Calculated properties

HSE06 gives a missing Si atom near the SiO₂/4H-SiC(1-100) interface (interface 2, site 1.1 Å inside 4H-SiC, with 3 C and 1 O nearest neighbours bonded) (remark: one site in one model; its rebonding leaves an atom further out short of a bond; a broken-symmetry spin state; this method missed its lab check) an isotropic C-13 hyperfine coupling of the atom with the most spin (charge state -1) of 92.3 MHz.

HSE06 gives carbon on the oxygen site with added hydrogen near the interface of a-HfO₂ on a-InGa₃Zn₂O₈ (0.1 Å from interface 1 on the amorphous HfO₂ side) (remark: one site in one model; this method missed its lab check) an isotropic C-13 hyperfine coupling of the atom with the most spin (charge state 0) of 105.7 MHz.